First-principles data

hybrid DFT (HSE06) gives Ti<sub>5</sub>Cu [Cmmm, orthorhombic] an average volume per atom of 16 Å3/atom.
PET-MAD-S 1.6 (machine-learned potential) predicts that Cu<sub>2</sub>ZnPbSe<sub>4</sub> [I-42m, tetragonal] has an average volume per atom of 24 Å3/atom.